r2SCAN predicts that Vac(O)-mediated Cl(O) diffusion in wurtzite BeO (path: the lowest for long-range travel within one plane, charge +1) (remark: a rival form or path lies close; not checked against measurements) has a migration barrier at a hydrostatic volumetric strain of -1.5% of 5.081 eV, a migration barrier at a hydrostatic volumetric strain of +1.5% of 4.882 eV, an Em at -2% biaxial (001) in-plane strain of 5.231 eV, an Em at +2% biaxial (001) in-plane strain of 4.723 eV, a lowest migration barrier over all orientations with uniaxial stress along [100] giving -1% strain of 4.966 eV and a lowest migration barrier over all orientations with uniaxial stress along [100] giving +1% strain of 4.884 eV.

HSE06 predicts that interstitial hydrogen in amorphous indium tin zinc oxide (In:Sn:Zn = 1:1:1) (mean over 5 sites with 1 In + 1 Sn around the site, Fermi level at the conduction band minimum, against ½H2) (remark: a learned potential made the glass; not checked against measurements) has an E_f (q = -1, hydride only at q = -1) of 1.56 eV.

rev-vdW-DF2 gives the band of the bend of CH bonded to two C and Cu (mixed with the bend of CH bonded to two C and Ru; the 6th highest in wavenumber of 8 such; one mode per cell) at the reacting site after the step RuCp2 → Ru(C5H5)* + C5H5* on pristine Cu(111) (computational cell 0.9 nm² in area) (remark: not checked against measurements; the product may have lower forms) an infrared intensity per cell for polarization perpendicular to the surface of 0.9 km/mol.

BEEF-vdW on rev-vdW-DF2 geometries gives an ordered monolayer of the thiol C4H10S (R-SH → RS* + H*, R = butyl, H* on a surface anion) on bare (10-10)-oriented AlN surface (1-molecule cell, 3.24 molecules/nm²) (remark: not checked against measurements) an energy of reaction per attached molecule starting from the unfunctionalised substrate and the gas (negative if downhill) of -3.05 eV.

optB86b-vdW on r²SCAN geometries gives Rh on Zr's site in ZrN in Fm-3m (remark: not checked against measurements) a defect formation energy of dissolved Rh, chemical potentials fixed by bulk Rh and bulk Zr of 4.64 eV.

r²SCAN + T-matrix and Boltzmann transport predicts that Cr on Mg's site in MgO in Fm-3m (neutral, 4 unpaired electrons, 1e20 defects/cm³, 300 K, relaxation-time approximation) (remark: this method missed its lab check; leaves out scattering by the defect's spin or reorientation; may not be converged in the phonon mesh) has a vibrational frequency below which modes carry 50% of the phonon heat flux of 6.9 THz and a phonon mean free path at 50% cumulative thermal conductivity of 23 nm.

harmonic transition-state theory on rev-vdW-DF2 predicts that the reaction CH2CN* → CHCN* + H* on Ni/Si-terminated NiSi(010) (axes b < a < c) (remark: this method missed its lab check on barriers) has a log10 kf(200 °C) in s⁻¹ of 2.2, a log10 kf(300 °C) in s⁻¹ of 4.2, a log10 kf(400 °C) in s⁻¹ of 5.7 and a log10 of the site-normalized backward rate constant in s⁻¹ at unit coverages, 300 °C of 6.1.

r2SCAN predicts that Na_i in amorphous Ta36Si14N50 (largest interstitial voids as initial sites, relaxed, arithmetic mean over sites) (remark: not checked against measurements; a learned potential made the glass; the glass settled further at some sites; an estimate, as the glass settled further at some sites) has a solution energy referenced to bulk Na of -0.17 eV.

rev-vdW-DF2 with HSE06 band edges predicts that Ir on Zn's site in zinc-blende ZnS in F-43m (with the pure elements as reservoirs) (remark: not checked against measurements) has a defect formation energy at mid-gap of 3.87 eV and a favoured charge state with the Fermi energy at the middle of the band gap of 0.00 e.

HSE06 gives Au on Si's site next to interstitial F in diamond cubic Si in Fd-3m (in its lowest form at each charge) (remark: it may have changed its form) a formation energy relative to the unstrained crystal at -2% biaxial strain in the (001) plane, most stable orientation, defect charge -1, Fermi energy at the valence band edge of 82 meV.

HSE06 predicts that platinum at an interstitial site in zinc-blende GaSb (remark: a lower state may be missing; a further charge may be stable; this method missed its lab check) has an only stable charge state q of 0.00 e.

harmonic transition-state theory on rev-vdW-DF2 predicts that H abstraction from CH3CH(CH3)OH* forming CH3CH(CH3)O* and H* on Ru(0001) functionalized with 2.5 acac per nm² (1.59 nm² cell, acac: acetylacetonate) (remark: this method missed its lab check on clean surfaces' barriers; the barrier may be too high, as the path starts above the reactants' lowest state; may be too fast, as any rise to the separated fragments isn't counted) has a log10 kf(200 °C) in s⁻¹ of 5.9, a log10 kf(300 °C) in s⁻¹ of 7.2 and a log10 kf(400 °C) in s⁻¹ of 8.2.

LAK on r²SCAN geometries predicts that an In atom (bonded to 5 O at 2.01 to 2.21 Å) in amorphous In-Ga-Zn-O (In:Ga:Zn = 3:1:1) (pristine, quenched model 6) (remark: such values missed their lab check, which had only other elements; a learned potential made the glass; the sign means little, as η is near 1) has a C_Q (e²qQ/h) of ¹¹⁵In of 239 MHz.

r²SCAN+rVV10 predicts that the reaction O-H* + Mn(iPr-amd)2 → O-Mn(iPr-amd)* + HiPr-amd (first ligand exchange; iPr-amd = N,N'-diisopropylacetamidinato) on hydroxylated (101) surface of α-cristobalite SiO2, 4.9 OH nm⁻², all single silanols (slab model with a 1.63 nm² lateral cell) has a zero-point energy correction to the activation energy from the adsorbed state of -0.09 eV, a ZPE correction to the transition state energy, referenced to the separated reactants of -0.10 eV and a ΔZPE_ads before reaction of -0.01 eV.

r2SCAN gives silicon incorporated on the hafnium sublattice next to tungsten incorporated on the hafnium sublattice in monoclinic HfO2 in P2_1/c (spin state with total moment 2 μB for defect charge 0 and 1 μB for defect charge -1, metastable form of the defect at charge -1) a generalized coordinate change ΔQ, charge states 0/-1 of 3.85 amu^½ Å and a largest atom displacement on changing charge state, 0/-1 of 0.19 Å.

HSE06 predicts that Ge migration by the vacancy mechanism in cubic Sc2O3 in Ia-3 (path: the lowest for long-range travel, on Sc's site, paired with a vacancy of Sc, charge -2) (remark: a rival form or path lies close; not checked against measurements) has a ΔVm (> 0 if the migration barrier rises under compression) of -2.6 Å^3, a lowest slope of migration energy vs. tensile biaxial strain in the (001) plane among hop orientations of -114 meV/%, a strain derivative of the migration barrier for biaxial strain in the (001) plane (tensile positive), maximum over orientations of 154 meV/%, a smallest signed change in migration barrier per unit tensile strain over all orientations, uniaxial stress along [110] of -103 meV/% and a highest change in migration barrier per unit tensile strain over all orientations, uniaxial stress along [110] of 103 meV/%.